Hg$_2$NBr (No. 194)
functional: r²SCAN+rVV10
lowest zone-center optical phonon frequency: 11 1/cm
top of the phonon spectrum at Γ with the LO–TO correction applied: 734 1/cm
average frequency ω$_{avg}$ of the polar lattice vibrations: 35 1/cm

RbAuP (No. 92)
functional: r²SCAN+rVV10
lowest zone-center optical phonon frequency: 19 1/cm
top of the phonon spectrum at Γ with the LO–TO correction applied: 376 1/cm

K$_2$NiP$_2$ (No. 63)
functional: r²SCAN+rVV10
lowest zone-center optical phonon frequency: 88 1/cm
top of the phonon spectrum at Γ with the LO–TO correction applied: 503 1/cm

K2PdP2 (Cmcm)
functional: r²SCAN+rVV10
lowest zone-center optical phonon frequency: 66 1/cm
top of the phonon spectrum at Γ with the LO–TO correction applied: 503 1/cm

SbTeBr (No. 62)
functional: r²SCAN+rVV10
lowest zone-center optical phonon frequency: 21 1/cm
top of the phonon spectrum at Γ with the LO–TO correction applied: 180 1/cm

ordered K$_{1.5}$Na$_{0.5}$AuAs (No. 11)
functional: r²SCAN+rVV10
lowest zone-center optical phonon frequency: 30 1/cm
top of the phonon spectrum at Γ with the LO–TO correction applied: 234 1/cm

LaAgCdAs$_2$ (No. 156)
functional: r²SCAN+rVV10
lowest zone-center optical phonon frequency: 59 1/cm
top of the phonon spectrum at Γ with the LO–TO correction applied: 201 1/cm

Rb$_3$AsO$_4$ (No. 62)
functional: r²SCAN+rVV10
lowest zone-center optical phonon frequency: 42 1/cm
top of the phonon spectrum at Γ with the LO–TO correction applied: 839 1/cm